Simulation summary

When C on Ge's site next to Sb on Ge's site in diamond-cubic Ge in Fd-3m (at the measured lattice, charge +1, atom: Sb with 1 C at 2.27 Å and 3 Ge at 2.67 Å, part of the defect) is calculated with r2SCAN ΔSCF (remark: such values missed their lab check, which had only other elements; one k-point can split like atoms by about 0.3 eV), the ΔEB(Sb 3d) relative to Sb_Ge (q = +1) is 0.27 eV, the initial-state Sb 3d binding-energy shift with respect to the Sb_Ge defect with charge +1 is 0.29 eV and the final-state contribution to the Sb 3d core-level shift relative to Sb on the Ge site in charge state +1 is -0.02 eV.
When gaseous SnCl2(NMe2)2⁻ (doublet, anion of: dichlorobis(dimethylamido)tin) is calculated with ωB97X-D3(BJ), the Hirshfeld charge of the tin atom is 0.41 e, the Hirshfeld charge per Cl atom is -0.40 e, the Hirshfeld charge q(NMe2) of each dimethylamido ligand is -0.31 e, the Sn Hirshfeld spin population is 0.49, the Hirshfeld spin population ρ_spin of each Cl is 0.16 and the Hirshfeld spin population ρs of each NMe₂ ligand is 0.09.
We ran DFT (r2SCAN) on an In atom (bonded to 5 O at 2.05 to 2.51 Å) in amorphous InGaZnO4 of low density (4.75 g/cm³) (defect-free, quenched sample 1) (remark: such values missed their lab check, which had only other elements; a learned potential made the glass; the sign means little, as η is near 1) and found that its quadrupole coupling constant C_Q of ¹¹⁵In is -137 MHz and its asymmetry parameter η of the electric field gradient tensor is 0.97.
We ran DFT (r2SCAN) on an O atom (bonded to 4 Zn; 2.91 Å from the defect) at interstitial H (charge -1; as a hydroxyl; nearest metals Ga at 2.3 Å, Zn at 2.5 Å, Zn at 2.5 Å, Zn at 2.5 Å and Ga at 2.6 Å) in amorphous InGaZnO_x (In/Ga/Zn molar ratio 4/2/3) (remark: such values missed their lab check; a learned potential made the glass; it may ionize in a larger cell; metals trap two of the electrons, and in HSE06 such forms are almost never as stable as charge +1) and found that its oxygen-17 quadrupolar coupling C_Q is -2.39 MHz and its asymmetry parameter η of the electric field gradient tensor is 0.65.
We ran transition-state theory on r2SCAN+rVV10 on the reaction Mo(CO)6 → Mo(CO)5* + CO at a full inhibitor layer of butanoic acid (bound by nPrCOOH + OH* → C4H7O2* + H2O; 3.4 per nm²) on a-SiO2 with an OH site density of 4.1 sites/nm² (1.45 nm² slab cell, gas phase at 10 Pa) (remark: not checked against measurements; one patch of a glass that a learned potential made; the slab has a lower form; with estimated vibrations) and found that its log10 of the site-normalized net reaction rate in s⁻¹ at 150 °C, with competing channels neglected is -12.6, its log10 of the site-normalized net reaction rate in s⁻¹ at 250 °C, with competing channels neglected is -10.2 and its log10 of the site-normalized net reaction rate in s⁻¹ at 350 °C, with competing channels neglected is -8.6.
When a Hf atom (in C9H17HfN2; bonded to 2 N and 5 C, and to 2 O of the surface) of reacted HfCp(NMe2)3 (split into C9H17HfN2 (on Mo and O) and C2H6N (on Mo)) on Mo(110)-(2×1) with 0.5 ML of O in threefold hollow sites (surface coverage 0.89 nm⁻²) is calculated with RPBE ΔSCF on r2SCAN+rVV10 geometries (remark: not checked against measurements; other products may be lower; less sure for a transition metal in a compound), the core-level Hf 4f7/2 binding-energy shift (relative to Hf bonded to 3 N and 5 C in gaseous HfCp(NMe2)3, after adding the adsorbate-free surface's work function) is 0.53 eV.
We ran DFT (r2SCAN) on V_Si near the interface of a pseudomorphic Si0.5Ge0.5 epilayer on Si(001) (0.7 Å into Si0.5Ge0.5 from interface no. 1, site having 2 Ge and 2 Si atoms as bonding partners) (remark: one site in one model; shallow levels aren't counted) and found that its preferred charge state in the p-type limit (Fermi level at the Si0.5Ge0.5 VBM) is 0.00 e and its charge state with the lowest formation energy for EF at the CBM of Si0.5Ge0.5 is -2 e.
When the surface reaction C2H4(ads) + O(ads) → CH2CH(ads) + OH(ads) on Co(0001) is calculated with harmonic transition-state theory on RPBE//rev-vdW-DF2, the 200 °C forward rate constant per site at unit coverages, log10(k/s⁻¹) is 1.1, the 300 °C forward rate constant per site at unit coverages, log10(k/s⁻¹) is 3.2, the 400 °C forward rate constant per site at unit coverages, log10(k/s⁻¹) is 4.6 and the log₁₀(k_−1/s⁻¹), reverse step, per site with θ = 1 for each reacting adsorbate, T = 300 °C is 6.2.
When Ir at the C position in zinc-blende SiC (charge +1, defect conc. 1E20 cm-3, w/o free-carrier scattering) is calculated with PBEsol (partly with r2SCAN force constants) + T-matrix and Boltzmann transport (remark: the same calculation in r2SCAN missed its lab check on dopants that give free carriers; the defect's scattering is probably a little low; from a small supercell, whose images affect the defect strongly), the LTC at room temperature with the defect modelled solely by changes in interatomic force constants is 271 W/mK.
When TiN in Fm-3m (under a constant hydrostatic tension of 2 GPa, in tension along [111], other stresses relaxed, stress and strain counted from the hydrostatic state) is calculated with DFT (r2SCAN) (remark: past the first instability in r2SCAN), the lateral strain normal to both the tensile axis and [1-10] at 45% elongation is -3.7 % and the lateral strain normal to both the tensile axis and [1-10] at 47.5% elongation is -4.0 %.
When the reaction SiH2Cl2(g) → SiHCl2* + H* (dissociative adsorption) at two neighbouring atoms of a step's edge (bare Si and bare Si) on Si(001)-(2×1) with SB steps lacking rebonded edge atoms and H passivation away from the reaction site (4.73 nm² slab cell) is calculated with r2SCAN+rVV10, the new Si-Si bond length in the product is 2.34 Å and the length of the newly formed H-Si bond in the product is 1.50 Å.
We ran DFT (r2SCAN) on the basal 90° Shockley partial in InN in P63mc (Burgers vector 1/3⟨1-100⟩, line along ⟨11-20⟩, glide plane (0001), core structure: glide set, with the double-period reconstruction, dipole array with cores 17 Å apart) (remark: not checked against measurements; the cell has little or no gap, so it may not be converged) and found that its length of the shortest indium-nitrogen bond at the In core is 2.13 Å, its longest In–N bond length in the In dislocation core is 2.25 Å, its minimum In-In bond length at the In core is 2.85 Å and its largest In–In bond distance at the In core is 2.86 Å.